{"formula": "Cs4Re6S13", "sg": "C2/c", "case": "gap: own, wavelength: 2000, pitch: 900, height: 1000", "xc": "Meep, on r²SCAN+rVV10", "efficiency η of a metalens zone (λ = 2000 nm) [%]": 78.7}
{"formula": "Cu2Nb4O11", "sg": "Cc", "case": "gap: HSE06, wavelength: 2000, pitch: 900, height: 1000", "xc": "Meep, on r²SCAN with the gap of HSE06", "efficiency η of a metalens zone (λ = 2000 nm) [%]": 55.9}